Computed values

At the rVV10 level, Hf2TaS4Se2 (space group C2/m) (remark: without LO-TO splitting) shows a highest-frequency Γ mode without LO–TO splitting of 333 cm⁻¹.

According to MS1, double perovskite Ba2DySbO6 has a magnetic moment per atom of 0.50 μ_B/atom.

At the PBEsol level, the (001) surface of Mg4Co (space group C2/c) (7.8 Å film) shows a specific surface energy of 0.87 J/m2.

At the r2SCAN-L level, a neutral tin antisite on the palladium site in Sr5Pd2Sn (space group Fmmm, No. 69) (32-atom supercell) shows a N(E) within ~0.4 eV of EF of 0.549 states/eV per atom.